| formula | symmetry | system | functional | remark | isotropic ¹⁰⁵Pd hyperfine coupling a [MHz] | anisotropic hyperfine parameter b for ¹⁰⁵Pd (A∥ = a + 2b) [MHz] |
|---|---|---|---|---|---|---|
| wurtzite AlN | P63mc | Pd on Al's site, charge -1, spin 1, about Cs symmetry, nucleus: Pd with 4 N at 2.13 to 2.16 Å, part of the defect and with the most spin | DD-PBE0 on HSE06 geometries | transition-metal guests' couplings missed their lab check; the orbital term is left out, and may be large | 69.5 | -10.9 |
| wurtzite ZnO | P63mc | Pd on Zn's site, charge -1, spin 1/2, about Cs symmetry, nucleus: Pd with 3 O at 2.10 to 2.31 Å, part of the defect and with the most spin | r2SCAN on HSE06 geometries | transition-metal guests' couplings missed their lab check; the orbital term is left out, and may be large | -10.7 | 33.7 |